DFT results

RPBE//rev-vdW-DF2 gives the reaction Ir(EtCp)(cod)* → Ir(cod)* + (EtCp)* on Ir(100) (cod: 1,5-cyclooctadiene) (remark: DFT didn't follow the whole path) an apparent activation energy relative to the gas-phase reactant of 0.40 eV.